rock salt aluminum phosphide (space group Fm3̄m)
functional: RPBE
elastic stiffness coefficient c44: 43.66 GPa

MgInAlO₄ (space group R3m)
functional: SevenNet-0 (machine-learned potential)
elastic stiffness coefficient c44: 60.24 GPa
Poisson's ratio (Voigt–Reuss–Hill average): 0.331
polycrystalline longitudinal sound velocity: 6.978 km s⁻¹
speed of sound (shear waves, polycrystal): 3.507 km s⁻¹
Debye temperature ΘD from the average sound velocity: 518.0 K

Al3Nb3As8 (space group P-6)
functional: PET-OMat-S (machine-learned potential)
elastic stiffness coefficient c44: 3.28 GPa

CsCl-type LiAg (space group Pm-3m)
functional: r2SCAN
elastic stiffness coefficient c44: 32.33 GPa
Poisson's ratio (Voigt–Reuss–Hill average): 0.376

YAgMg (space group P6̄2m)
functional: PET-MAD-S 1.6 (machine-learned potential)
elastic stiffness coefficient c44: 28.57 GPa
Poisson's ratio (Voigt–Reuss–Hill average): 0.365
polycrystalline longitudinal sound velocity: 3.646 km s⁻¹
speed of sound (shear waves, polycrystal): 1.678 km s⁻¹
Debye temperature ΘD from the average sound velocity: 197.2 K

In₂AlN₃ (space group P3m1)
functional: SevenNet-l3i5+D3(BJ) (machine-learned potential)
elastic stiffness coefficient c44: 46.97 GPa
Poisson's ratio (Voigt–Reuss–Hill average): 0.321
empirical Vickers hardness estimate: 8.858 GPa
polycrystalline longitudinal sound velocity: 6.128 km s⁻¹
speed of sound (shear waves, polycrystal): 3.147 km s⁻¹
Debye temperature ΘD from the average sound velocity: 435.9 K

In₅PAs₄ (space group I4̄m2)
functional: MACE-MPA-0 (machine-learned potential)
elastic stiffness coefficient c44: 31.94 GPa
Poisson's ratio (Voigt–Reuss–Hill average): 0.325
empirical Vickers hardness estimate: 3.335 GPa
polycrystalline longitudinal sound velocity: 4.060 km s⁻¹
speed of sound (shear waves, polycrystal): 2.067 km s⁻¹
Debye temperature ΘD from the average sound velocity: 224.3 K

Th₃Al₂ (space group P4/mbm)
functional: PET-MAD-S 1.6 (machine-learned potential)
elastic stiffness coefficient c44: 43.49 GPa
Poisson's ratio (Voigt–Reuss–Hill average): 0.334
polycrystalline longitudinal sound velocity: 3.065 km s⁻¹
speed of sound (shear waves, polycrystal): 1.532 km s⁻¹
Debye temperature ΘD from the average sound velocity: 169.1 K

LiMgPtSn (space group F4̄3m)
functional: r2SCAN
elastic stiffness coefficient c44: 75.98 GPa
Poisson's ratio (Voigt–Reuss–Hill average): 0.295
polycrystalline longitudinal sound velocity: 4.292 km s⁻¹
speed of sound (shear waves, polycrystal): 2.314 km s⁻¹
Debye temperature ΘD from the average sound velocity: 300.4 K

InAlBi₂ (space group R3m)
functional: PBE+D3
elastic stiffness coefficient c44: 16.41 GPa
Poisson's ratio (Voigt–Reuss–Hill average): 0.297
polycrystalline longitudinal sound velocity: 3.118 km s⁻¹
speed of sound (shear waves, polycrystal): 1.676 km s⁻¹
Debye temperature ΘD from the average sound velocity: 168.7 K

CoMg₅O₆ (space group P3m1)
functional: rigid-ion Morse (force field)
elastic stiffness coefficient c44: 40.40 GPa
Poisson's ratio (Voigt–Reuss–Hill average): 0.384
polycrystalline longitudinal sound velocity: 7.002 km s⁻¹
speed of sound (shear waves, polycrystal): 3.041 km s⁻¹
Debye temperature ΘD from the average sound velocity: 446.1 K

SrMg₂P₂ (space group P3̄m1)
functional: PET-MAD-S 1.6 (machine-learned potential)
elastic stiffness coefficient c44: 47.83 GPa

K₄PI (space group R3̄m)
functional: LDA
remark: doubtful: differences from other cells or methods may come from unequal k-meshes, smearings or other settings
elastic stiffness coefficient c44: 7.17 GPa

rock salt lanthanum monosulfide (space group Fm3̄m)
functional: r2SCAN
elastic stiffness coefficient c44: 24.74 GPa
Poisson's ratio (Voigt–Reuss–Hill average): 0.282
polycrystalline longitudinal sound velocity: 5.015 km s⁻¹
speed of sound (shear waves, polycrystal): 2.761 km s⁻¹
Debye temperature ΘD from the average sound velocity: 311.5 K
experiment: Debye temperature 276 K (NaCl type, calorimetric, from specific heat at helium temperatures)

HgZnSe₂ (space group P6₃mc)
functional: PBEsol
elastic stiffness coefficient c44: 17.48 GPa
Poisson's ratio (Voigt–Reuss–Hill average): 0.348
polycrystalline longitudinal sound velocity: 3.434 km s⁻¹
speed of sound (shear waves, polycrystal): 1.656 km s⁻¹
Debye temperature ΘD from the average sound velocity: 188.1 K

In₂GaAs₃ (space group P3m1)
functional: PET-OMat-S (machine-learned potential)
elastic stiffness coefficient c44: 24.54 GPa

PtNi₂Fe₃ (space group P3m1)
functional: PET-OMat-S (machine-learned potential)
elastic stiffness coefficient c44: 38.76 GPa

VZn3 (space group Pm-3m)
functional: PBEsol
elastic stiffness coefficient c44: 98.82 GPa
Poisson's ratio (Voigt–Reuss–Hill average): 0.265
polycrystalline longitudinal sound velocity: 5.527 km s⁻¹
speed of sound (shear waves, polycrystal): 3.125 km s⁻¹
Debye temperature ΘD from the average sound velocity: 436.2 K

manganese diboride (space group P6/mmm)
functional: SevenNet-l3i5 (machine-learned potential)
remark: not the ground state
elastic stiffness coefficient c44: 45.71 GPa
Poisson's ratio (Voigt–Reuss–Hill average): 0.372
polycrystalline longitudinal sound velocity: 7.241 km s⁻¹
speed of sound (shear waves, polycrystal): 3.270 km s⁻¹
Debye temperature ΘD from the average sound velocity: 561.0 K
experiment: Debye temperature 630 K (calorimetric, low temperature, acoustic modes only convention, low-temperature heat capacity)

CsCaIBr₂ (space group P4/mmm)
functional: PET-OMAD-S (machine-learned potential)
elastic stiffness coefficient c44: 5.29 GPa
Poisson's ratio (Voigt–Reuss–Hill average): 0.287
polycrystalline longitudinal sound velocity: 2.896 km s⁻¹
speed of sound (shear waves, polycrystal): 1.584 km s⁻¹
Debye temperature ΘD from the average sound velocity: 155.3 K

GeSSe (space group P3m1)
functional: PET-MAD-S 1.6+D3(BJ) (machine-learned potential)
elastic stiffness coefficient c44: 8.67 GPa

TiN (space group Fm-3m), on the lattice of VN
functional: PBE
elastic stiffness coefficient c44: 183.5 GPa
Poisson's ratio (Voigt–Reuss–Hill average): 0.253
polycrystalline longitudinal sound velocity: 11.10 km s⁻¹
speed of sound (shear waves, polycrystal): 6.381 km s⁻¹
Debye temperature ΘD from the average sound velocity: 1025 K
experiment: unstrained TiN (B1, Fm-3m): Debye temperature 636 K (calorimetric, computed per mole of metal atoms only, low-temperature specific heat); unstrained TiN (Fm-3m): longitudinal speed of sound 9.4 km/s (Brillouin scattering), transverse speed of sound 5.72 km/s (Brillouin scattering); unstrained TiN (cubic, Fm-3m): C44 163 GPa, Poisson's ratio 0.19

Ni₃Sb (space group Pm3̄m)
functional: PBE
elastic stiffness coefficient c44: 66.31 GPa
Poisson's ratio (Voigt–Reuss–Hill average): 0.333
polycrystalline longitudinal sound velocity: 5.116 km s⁻¹
speed of sound (shear waves, polycrystal): 2.558 km s⁻¹
Debye temperature ΘD from the average sound velocity: 363.1 K

PbSnSe2 (space group R-3m)
functional: PBEsol
elastic stiffness coefficient c44: 50.02 GPa

KYAg₁₀ (space group P6/mmm)
functional: PET-OMAD-S (machine-learned potential)
elastic stiffness coefficient c44: 26.89 GPa

In₂AlP₂As (space group P3m1)
functional: GFN1-xTB (tight binding)
elastic stiffness coefficient c44: 16.77 GPa
Poisson's ratio (Voigt–Reuss–Hill average): 0.345
empirical Vickers hardness estimate: 3.274 GPa
polycrystalline longitudinal sound velocity: 4.562 km s⁻¹
speed of sound (shear waves, polycrystal): 2.221 km s⁻¹
Debye temperature ΘD from the average sound velocity: 254.8 K

LaGaGe (space group P6̄m2)
functional: MACE-MPA-0 (machine-learned potential)
elastic stiffness coefficient c44: 55.17 GPa
Poisson's ratio (Voigt–Reuss–Hill average): 0.237
polycrystalline longitudinal sound velocity: 4.335 km s⁻¹
speed of sound (shear waves, polycrystal): 2.544 km s⁻¹
Debye temperature ΘD from the average sound velocity: 293.3 K

In₂GaAl₃N₆ (space group P31m)
functional: MACE-MPA-0+D3(BJ) (machine-learned potential)
elastic stiffness coefficient c44: 72.44 GPa

MnVO₃ (space group R3̄), with the lattice vectors of MnNiO₃
functional: SevenNet-0 (machine-learned potential)
elastic stiffness coefficient c44: 40.41 GPa
Poisson's ratio (Voigt–Reuss–Hill average): 0.435
polycrystalline longitudinal sound velocity: 7.823 km s⁻¹
speed of sound (shear waves, polycrystal): 2.658 km s⁻¹
Debye temperature ΘD from the average sound velocity: 418.6 K

LaIn3 (space group Pm-3m)
functional: PBEsol
elastic stiffness coefficient c44: 33.23 GPa
Poisson's ratio (Voigt–Reuss–Hill average): 0.269
polycrystalline longitudinal sound velocity: 3.598 km s⁻¹
speed of sound (shear waves, polycrystal): 2.022 km s⁻¹
Debye temperature ΘD from the average sound velocity: 225.6 K
experiment: Debye temperature 170 K (AuCu3 type, calorimetric, specific heat)

CuGeAs (space group F4̄3m)
functional: LDA
elastic stiffness coefficient c44: 19.94 GPa
Poisson's ratio (Voigt–Reuss–Hill average): 0.382
polycrystalline longitudinal sound velocity: 4.479 km s⁻¹
speed of sound (shear waves, polycrystal): 1.956 km s⁻¹
Debye temperature ΘD from the average sound velocity: 256.8 K

PdPtNi (space group P3m1)
functional: EAM (force field)
elastic stiffness coefficient c44: 52.72 GPa
Poisson's ratio (Voigt–Reuss–Hill average): 0.369
polycrystalline longitudinal sound velocity: 4.478 km s⁻¹
speed of sound (shear waves, polycrystal): 2.038 km s⁻¹
Debye temperature ΘD from the average sound velocity: 286.8 K